Simulation summary

Formula & Case & Functional & Remark & Result \\
\hline
hydrogenated amorphous silicon carbonitride (SiCN:H) with 39% H (modelled as Si36N22C28H54) & reaction Si-H + HF → Si-F + H2 of one molecule with one Si-H bond, at one 1.5 Å bond picked as typical, with the attacked Si bonded to 1 H, 1 N and 2 C, and the leaving H to 1 Si, before the molecule comes & r²SCAN+rVV10 & the glass is a bond-switching model & Bader charge of the attacked Si 2.82 e; Bader charge of the leaving H -0.69 e \\
Si27C18O45H54 model of organosilicate glass (SiCOH) with a methyl-to-silicon ratio of 2:3 & reaction Si-O + HBr → Si-Br + H-O of one molecule with one Si-O bond, at one 1.64 Å bond picked for a low product, with the attacked Si bonded to 3 O and 1 C, and the leaving O to 2 Si at an angle of 134° to the bond, before the molecule comes & r²SCAN+rVV10 & the glass is a bond-switching model & Bader charge of the attacked Si 3.15 e; Bader charge of the leaving O -1.64 e \\
amorphous SiC:H with a hydrogen content of 42 at.% (simulation cell Si40C44H60) & reaction Si-CH3 + HF → Si-F + CH4 of one molecule with one Si-CH3 bond, at one 1.88 Å bond picked as typical, with the attacked Si bonded to 1 H and 3 C, and the leaving C to 3 H and 1 Si at angles of 109°, 111° and 115° to the bond, before the molecule comes & r²SCAN+rVV10 & the glass is a bond-switching model & Bader charge of the attacked Si 2.74 e; Bader charge of the leaving C -0.74 e \\
amorphous SiOCN with 11% H (modelled as Si40O40N18C10H14) & reaction Si-N + HF → Si-F + H-N of one molecule with one Si-N bond, at one 1.72 Å bond picked as typical, with the attacked Si bonded to 2 O and 2 N, and the leaving N to 3 Si at angles of 122° and 127° to the bond, before the molecule comes & r²SCAN+rVV10 & the glass is a bond-switching model & Bader charge of the attacked Si 3.18 e; Bader charge of the leaving N -2.30 e \\